{"compound": "O1 Zn1", "system": "N(O)-Cu(Zn) associate, charge 0, spin 1, about C1 symmetry, nucleus: O with 4 Zn at 1.96 to 1.99 Å, 3.72 Å from the atom with the most spin", "method": "hybrid DFT (HSE06)", "isotropic ¹⁷O hyperfine coupling a [MHz]": -3.05, "axial ¹⁷O hyperfine coupling b (A∥ = a + 2b) [MHz]": -2.71, "quadrupole coupling eQVzz/h of ¹⁷O [MHz]": -0.66, "field-gradient asymmetry η": 0.33, "net spin on the atom (in its Voronoi cell) [electrons]": 0.028, "net s spin on the atom (in its PAW sphere) [electrons]": 0.001}
{"compound": "ordered Hf₀.₅Zr₀.₅O₂", "space_group": "Pc", "system": "Hᵢ-Vac(O) associate, polar orthorhombic phase, Hf and Zr in alternate (001) planes, charge -2, spin 1/2, on the O site with 1 Hf and 2 Zr at a mean 2.11 Å, about C1 symmetry, nucleus: O with 1 Hf at 2.09 Å and 2 Zr at 2.10 to 2.13 Å, 3.59 Å from the atom with the most spin", "method": "DD-PBE0 on HSE06 geometries", "isotropic ¹⁷O hyperfine coupling a [MHz]": -5.69, "axial ¹⁷O hyperfine coupling b (A∥ = a + 2b) [MHz]": -3.74, "quadrupole coupling eQVzz/h of ¹⁷O [MHz]": 1.71, "net spin on the atom (in its Voronoi cell) [electrons]": 0.041}
{"compound": "monoclinic HfO₂", "system": "F(O), charge 0, spin 1/2, on the O site with 3 Hf at a mean 2.08 Å, about C1 symmetry, nucleus: O with 4 Hf at 2.12 to 2.28 Å, 2.13 Å from the atom with the most spin", "method": "r²SCAN on HSE06 geometries", "remark": "in a test radical the isotropic part was over 25% off the all-electron value", "isotropic ¹⁷O hyperfine coupling a [MHz]": -9.39, "axial ¹⁷O hyperfine coupling b (A∥ = a + 2b) [MHz]": -6.92}
{"compound": "alpha-Al2O3", "space_group": "R-3c", "system": "interstitial O, charge -1, spin 1/2, about C2 symmetry, nucleus: O with 3 Al at 1.84 to 1.99 Å and 1 O at 1.86 Å, part of the defect and with the most spin, mean of 2 alike", "method": "hybrid DFT (HSE06)", "remark": "this charge is never the stable one", "isotropic ¹⁷O hyperfine coupling a [MHz]": -60.3, "axial ¹⁷O hyperfine coupling b (A∥ = a + 2b) [MHz]": -83.8, "quadrupole coupling eQVzz/h of ¹⁷O [MHz]": -5.86, "field-gradient asymmetry η": 0.53, "net spin on the atom (in its Voronoi cell) [electrons]": 0.468, "net s spin on the atom (in its PAW sphere) [electrons]": 0.010}
{"compound": "alpha-quartz SiO2", "space_group": "P3221", "system": "C on Si's site next to interstitial Cu, charge +2, spin 1/2, about C1 symmetry, nucleus: O with 2 Si at 1.62 to 1.64 Å, 2.49 Å from the atom with the most spin", "method": "hybrid DFT (HSE06)", "isotropic ¹⁷O hyperfine coupling a [MHz]": -6.58, "axial ¹⁷O hyperfine coupling b (A∥ = a + 2b) [MHz]": -1.81, "quadrupole coupling eQVzz/h of ¹⁷O [MHz]": -4.90, "field-gradient asymmetry η": 0.71, "net spin on the atom (in its Voronoi cell) [electrons]": 0.007, "net s spin on the atom (in its PAW sphere) [electrons]": 0.001}
{"compound": "baddeleyite (ZrO₂)", "system": "Si(Zr), charge -1, spin 1/2, about C1 symmetry, nucleus: O with 3 Zr at 2.08 to 2.18 Å, 2.69 Å from the atom with the most spin", "method": "r²SCAN on HSE06 geometries", "remark": "in a test radical the isotropic part was over 25% off the all-electron value", "isotropic ¹⁷O hyperfine coupling a [MHz]": -27.3, "axial ¹⁷O hyperfine coupling b (A∥ = a + 2b) [MHz]": -3.32}
{"compound": "Ga1 In1 O4 Zn1", "space_group": "P2/m", "system": "P(O), Ga and Zn ordered in rows, charge 0, spin 1/2, on the O site with 2 Ga and 2 Zn at a mean 2.03 Å, about Cs symmetry, nucleus: O with 1 Ga at 1.90 Å and 3 In at 2.18 to 2.24 Å, 3.09 Å from the atom with the most spin, mean of 2 alike", "method": "DD-PBE0 on HSE06 geometries", "remark": "this charge is never the stable one", "isotropic ¹⁷O hyperfine coupling a [MHz]": -12.1, "axial ¹⁷O hyperfine coupling b (A∥ = a + 2b) [MHz]": -3.57, "quadrupole coupling eQVzz/h of ¹⁷O [MHz]": -1.67, "net spin on the atom (in its Voronoi cell) [electrons]": 0.023}
{"compound": "β-Ga2O3", "space_group": "C2/m", "system": "Al on Ga's site next to interstitial O, charge +1, spin 1/2, on the Ga site with 6 O at a mean 2.00 Å, about C1 symmetry, nucleus: O with 1 O at 1.31 Å and 2 Ga at 2.06 Å, part of the defect, 1.31 Å from the atom with the most spin", "method": "r²SCAN on HSE06 geometries", "remark": "in a test radical the isotropic part was over 25% off the all-electron value", "isotropic ¹⁷O hyperfine coupling a [MHz]": -59.3, "axial ¹⁷O hyperfine coupling b (A∥ = a + 2b) [MHz]": -72.2}
{"compound": "rutile TiO₂", "system": "Fe(Ti), charge +1, spin 3/2, about C2v symmetry, nucleus: O with 3 Ti at 1.88 to 2.20 Å, 4.34 Å from the atom with the most spin", "method": "r²SCAN on HSE06 geometries", "remark": "this charge is never the stable one; the ground state is unsure; in a test radical the isotropic part was over 25% off the all-electron value", "isotropic ¹⁷O hyperfine coupling a [MHz]": 0.34, "axial ¹⁷O hyperfine coupling b (A∥ = a + 2b) [MHz]": 0.28}